Simulation summary

Re2Hg5O10 (P2_1/c) / r2SCAN+rVV10 / calculated minimum direct band gap with spin-orbit coupling: 2.01 eV
Cs3BaCa2I9 (P-3m1) / r2SCAN+rVV10 / calculated minimum direct band gap with spin-orbit coupling: 4.02 eV